formula; system; method; remark; result
a-InGaZnO4 (cooled at 270 K/ps) with interstitial H; N = 168 atoms, sample 5; DD-PBE0; "a learned potential made the glass; not checked against measurements"; "thermodynamic transition level (+1/-1) below EC (most favorable site per charge state, only hydride configurations at q = -1) -0.22 eV; thermodynamic (+1/-1) level measured downwards from the conduction band minimum, with the site optimized separately for each charge state 0.44 eV"
fluorine incorporated in place of oxygen in an amorphous Ga-Zn-O network (Ga-to-Zn ratio of 2 to 1); at the oxygen site bound to gallium at 1.85 and 1.92 Å and to zinc at 2.20 and 2.24 Å prior to defect formation; HISS; "a learned potential made the glass; not checked against measurements; one site in one model; may include the glass's own relaxation; includes a lasting rearrangement of the glass"; (-/+) CTL below the CBM -0.51 eV
nitrogen-on-oxygen substitutional defect in amorphous indium-gallium-zinc oxide (In:Ga:Zn molar ratio of 3:1:2); averaged across sites; r2SCAN; "a learned potential made the glass; not checked against measurements, and a related check on crystals missed; a single hole may be bound too weakly"; "(0/+) CTL below the CBM 0.52 eV; (-/0) CTL below the CBM 0.28 eV; (0/+) CTL above the VBM 0.57 eV; (-/0) CTL above the VBM 0.81 eV"
an O vacancy in amorphous In-Ga-Zn oxide (In:Ga:Zn = 1:2:1); 171-atom sample no. 6; r2SCAN; "a learned potential made the glass; not checked against measurements; the RPA puts such levels lower in energy"; thermodynamic (+2/0) level measured downwards from the conduction band minimum, with the site optimized separately for each charge state -0.33 eV
a-In-Ga-Zn-O (In:Ga:Zn = 2:1:1) containing an O_i defect; at a site where it rests at charge 0 as a peroxide ion, with O bonded to In at 2.19 Å, In at 2.19 Å, and O bonded to Zn at 1.94 Å, Zn at 2.04 Å; DD-PBE0; "a learned potential made the glass; not checked against measurements, and a related check on crystals missed; one site in one model"; "(2-/0) CTL below the CBM 1.28 eV; (2-/0) CTL above the VBM 1.92 eV"
C on B's site beside P on N's site in free-standing monolayer h-BN; -; r²SCAN+rVV10; "the conduction band edge is a weakly bound state; such values missed their lab check"; "(0/+) CTL below the CBM 3.26 eV; (-/0) CTL below the CBM 0.20 eV"
molecular O2 interstitial defect in amorphous InZnO (In/Zn = 1/2); at the edge of a void, where it stays an S = 1 O2 molecule at net charge 0, neither O attached to a metal atom; DD-PBE0; "a learned potential made the glass; not checked against measurements, and a related check on crystals missed; one site in one model"; "(2-/0) CTL below the CBM 0.93 eV; (-/0) CTL below the CBM 0.84 eV; (2-/-) CTL below the CBM 1.02 eV"
nitrogen incorporated in place of oxygen in an amorphous Ga-Zn-O network (Ga-to-Zn ratio of 1 to 1); at the oxygen site bound to gallium at 1.92 and 1.96 Å and to zinc at 2.00 and 2.21 Å prior to defect formation; HISS; "a learned potential made the glass; not checked against measurements, and a related check on crystals missed; one site in one model"; "(-/+) CTL below the CBM 2.27 eV; (-/+) CTL above the VBM 1.59 eV"